Computed values

formula & system & theory & remark & TS bond length of the reacting Mo–O pair [Å] & TS bond length of the reacting Cl–Si pair [Å] & TS bond length of the reacting Mo–Cl pair [Å] & TS bond length of the reacting O–Si pair [Å] \\
\hline
OH-terminated amorphous SiO2 (4.1 OH nm⁻²) & reaction [C2F3O2]* + MoCl5 → Cl* + [C2F3O2]MoCl4 at a full inhibitor layer of CF3COOH (bound by CF3COOH + OH* → C2O2F3* + H2O; 3.4 per nm²), simulation cell cross-section 1.45 nm² & r2SCAN+rVV10 & one patch of a glass that a learned potential made; the slab has a lower form & 2.33 & 2.42 & 2.43 & 2.00 \\